Simulation summary

Formula  Space group  Method  Result
GaAg2La3  P4/mmm  r2SCAN meta-GGA  n(La 5d) per atom summed over filled states 2.2; occupied La 5d band centre relative to EF -1.79 eV; n(La 4f) per atom summed over filled states 0.1; occupied La 4f band centre relative to EF -1.36 eV; n(Ag 4d) per atom summed over filled states 9.7; occupied Ag 4d band centre relative to EF -5.08 eV
OsPb2SrO6  P2_1/c  r2SCAN meta-GGA  n(O 2p) per atom summed over filled states 4.9; occupied O 2p band centre relative to EF -3.79 eV
Ni6NbTe2  I4mm  r2SCAN meta-GGA  n(Nb 4d) per atom summed over filled states 4.4; occupied Nb 4d band centre relative to EF -3.60 eV; n(Ni 3d) per atom summed over filled states 8.9; occupied Ni 3d band centre relative to EF -2.30 eV; n(Te 5s) per atom summed over filled states 1.8; occupied Te 5s band centre relative to EF -12.50 eV
TaCuSe3  Pnma  r2SCAN meta-GGA  n(Cu 3d) per atom summed over filled states 9.6; centre of gravity of the occupied Cu 3d states with respect to the top of the valence band -2.65 eV; n(Ta 5d) per atom summed over filled states 3.7; n(Se 4p) per atom summed over filled states 4.5; centre of gravity of the occupied Se 4p states with respect to the top of the valence band -3.19 eV